Simulation summary

compound & case & method & remark & result \\
\hline
bare Mo(110) & reaction HfCl4 → HfCl3* + Cl* at a full inhibitor layer of pyridine (bound by pyridine → C5H4N* + ½ H2; 4.6 per nm²), less one molecule per cell,, 1.54 nm² cell & r2SCAN+rVV10 & an unconfirmed saddle; the inhibitors move aside, over an unknown barrier & QTAIM charge of the reacting Mo atom at the transition state 0.37 e; QTAIM charge of the reacting Hf atom at the transition state 2.26 e; QTAIM charge of the reacting Cl atom at the transition state -0.65 e \\
amorphous SiO2 with 4.1 OH per nm² & reaction O-H* + MoO2Br2 → O-MoOBr2(OH)*, 1.45 nm² cell & r2SCAN+rVV10 & one patch of a glass that a learned potential made; the slab has a lower form & QTAIM charge of the reacting Mo atom at the transition state 2.51 e \\
bare (110) face of tungsten & reaction MoCl5 → MoCl4* + Cl* at a full inhibitor layer of 3-hexyne (bound by hexyne → C6H9* + ½ H2; 3.4 per nm²), 1.48 nm² supercell & r2SCAN+rVV10 & the inhibitors move aside, over an unknown barrier & QTAIM charge of the reacting Mo atom at the transition state 0.96 e; QTAIM charge of the reacting Cl atom at the transition state -0.59 e \\